DFT results

formula & case & method & remark & activation energy of the vacancy hop relative to Ta's own (barrier difference less binding) [eV] \\
\hline
P on Ta's site in amorphous Ir45Ta55 & mean over sites & PBEsol on r²SCAN geometries & the same calculation in r2SCAN missed its lab check; a learned potential made the glass; only 1 site gave a value; sites were chosen for an easy hop of the host's atom & 0.65 \\
copper in place of an tantalum atom in amorphous Ta$_{50}$Si$_{20}$N$_{30}$ & mean over sites & DFT-r2SCAN & not checked against measurements; a learned potential made the glass; some hops end in hardly any well; only 1 site gave a value; sites were chosen for an easy hop of the host's atom & -0.89 \\
rhodium in place of an tantalum atom in amorphous TaN & mean over sites & RPBE on r²SCAN geometries & not checked against measurements; a learned potential made the glass; only 1 site gave a value; sites were chosen for an easy hop of the host's atom & -1.07 \\